Relaxed structures from a DFT study of the gas-phase ligand exchange Cu(dmap)2 + Zn(C2H5)2 → Cu(C2H5)(dmap) + Zn(C2H5)(dmap); dmap: 1-dimethylamino-2-propoxide

They can include metastable forms and fragments. Learned potentials proposed many of the starting structures.

A free molecule (7 C, 1 Cu, 17 H, 1 N and 1 O atoms, doublet), relaxed in ωB97X-D3(BJ):
27
pbc="F F F"
Cu 1.244 -0.461 0.439
C 1.513 -0.187 2.337
H 2.509 -0.621 2.552
H 0.786 -0.799 2.903
C 1.468 1.266 2.815
H 1.715 1.371 3.888
H 0.468 1.715 2.684
H 2.179 1.904 2.261
C 0.096 -1.763 -3.18
H 0.986 -1.791 -3.826
H -0.789 -1.575 -3.81
H -0.008 -2.751 -2.703
C 0.276 -0.684 -2.113
H 0.363 0.292 -2.644
O 1.405 -0.924 -1.335
C -0.96 -0.621 -1.204
H -1.184 -1.64 -0.851
H -1.857 -0.228 -1.722
N -0.664 0.195 -0.003
C -0.571 1.625 -0.328
H 0.208 1.785 -1.084
H -0.305 2.188 0.576
H -1.535 2.003 -0.718
C -1.648 -0.03 1.059
H -1.37 0.552 1.948
H -2.661 0.271 0.731
H -1.661 -1.094 1.329

A free molecule (7 C, 17 H, 1 N, 1 O and 1 Zn atoms, singlet), relaxed in ωB97X-D3(BJ):
27
pbc="F F F"
Zn 0.425 -1.113 0.811
C -0.672 -2.008 2.166
H -0.679 -3.092 1.954
H -0.158 -1.911 3.139
C -2.114 -1.498 2.293
H -2.676 -2.012 3.093
H -2.151 -0.419 2.524
H -2.685 -1.644 1.36
C 2.859 0.041 -2.219
H 2.897 0.924 -2.879
H 3.882 -0.2 -1.898
H 2.471 -0.817 -2.792
C 1.983 0.288 -0.992
H 2.409 1.164 -0.453
O 1.969 -0.831 -0.16
C 0.554 0.653 -1.432
H 0.206 -0.121 -2.135
H 0.523 1.63 -1.953
N -0.373 0.645 -0.286
C -1.769 0.576 -0.721
H -1.927 -0.338 -1.313
H -2.428 0.539 0.156
H -2.046 1.45 -1.341
C -0.165 1.8 0.593
H 0.873 1.817 0.953
H -0.835 1.723 1.463
H -0.371 2.752 0.068

The products' complex (14 C, 1 Cu, 34 H, 2 N, 2 O and 1 Zn atoms, doublet), relaxed in ωB97X-D3(BJ):
54
pbc="F F F"
Cu 0.32 -0.87 -1.026
C -3.316 0.255 0.841
H -3.571 1.266 0.489
H -4.254 -0.302 0.993
H -2.802 0.346 1.811
C -2.412 -0.437 -0.176
H -2.972 -0.51 -1.13
O -1.227 0.278 -0.402
C -2.053 -1.85 0.288
H -2.948 -2.497 0.379
H -1.588 -1.77 1.283
N -1.063 -2.459 -0.618
C -0.393 -3.593 0.026
H -1.116 -4.387 0.293
H 0.114 -3.25 0.939
H 0.361 -4.009 -0.654
C -1.675 -2.882 -1.882
H -2.133 -2.022 -2.387
H -2.453 -3.651 -1.71
H -0.901 -3.296 -2.54
C 2.437 1.462 -2.258
H 1.649 1.053 -2.912
H 2.832 2.381 -2.721
H 3.247 0.722 -2.2
C 1.881 1.74 -0.865
H 2.697 2.2 -0.27
O 1.464 0.573 -0.209
C 0.724 2.746 -0.96
H -0.04 2.322 -1.628
H 1.067 3.711 -1.384
N 0.079 2.959 0.348
C 0.905 3.764 1.252
H 1.077 4.779 0.845
H 0.402 3.85 2.226
H 1.875 3.276 1.413
C -1.251 3.552 0.19
H -1.861 2.892 -0.441
H -1.196 4.556 -0.273
H -1.732 3.644 1.175
Zn -0.038 0.942 1.091
C 1.688 -1.919 -1.983
H 2.01 -1.322 -2.852
H 1.249 -2.851 -2.384
C 2.876 -2.225 -1.073
H 3.298 -1.299 -0.653
H 3.69 -2.763 -1.595
H 2.582 -2.852 -0.212
C -0.054 0.489 3.025
H 0.463 1.29 3.585
H -1.08 0.467 3.436
C 0.644 -0.85 3.316
H 1.676 -0.862 2.926
H 0.122 -1.697 2.835
H 0.7 -1.09 4.394

The reactants' complex (14 C, 1 Cu, 34 H, 2 N, 2 O and 1 Zn atoms, doublet), relaxed in ωB97X-D3(BJ):
54
pbc="F F F"
Cu 0.488 0.293 0.589
C 0.379 1.47 -3.343
H 1.184 1.727 -4.051
H -0.115 2.397 -3.012
H -0.367 0.864 -3.876
C 0.922 0.705 -2.141
H 1.377 -0.236 -2.513
O -0.11 0.408 -1.226
C 2.004 1.507 -1.422
H 1.606 2.51 -1.2
H 2.91 1.627 -2.046
N 2.333 0.871 -0.135
C 3.141 -0.347 -0.298
H 3.273 -0.813 0.688
H 2.624 -1.059 -0.954
H 4.129 -0.107 -0.731
C 3.012 1.803 0.774
H 2.385 2.693 0.922
H 3.147 1.313 1.746
H 3.988 2.115 0.357
C 0.708 0.54 4.623
H 0.923 1.613 4.494
H 1.638 0.041 4.932
H -0.035 0.421 5.43
C 0.218 -0.059 3.306
H -0.005 -1.134 3.491
O 1.181 0.081 2.307
C -1.071 0.627 2.844
H -0.892 1.714 2.819
H -1.93 0.431 3.514
N -1.39 0.201 1.462
C -1.94 -1.162 1.455
H -1.21 -1.866 1.87
H -2.87 -1.207 2.051
H -2.178 -1.462 0.427
C -2.331 1.126 0.813
H -3.293 1.153 1.357
H -1.899 2.136 0.798
H -2.5 0.806 -0.221
Zn -1.101 -1.388 -1.816
C 0.317 -2.771 -1.547
H 1.241 -2.443 -2.063
H 0.026 -3.7 -2.068
C 0.651 -3.11 -0.085
H 0.922 -2.222 0.515
H -0.208 -3.577 0.426
H 1.496 -3.815 0.017
C -2.974 -0.918 -2.321
H -3.614 -0.97 -1.418
H -3.369 -1.713 -2.978
C -3.172 0.445 -2.999
H -2.738 1.27 -2.407
H -4.236 0.693 -3.172
H -2.677 0.482 -3.983
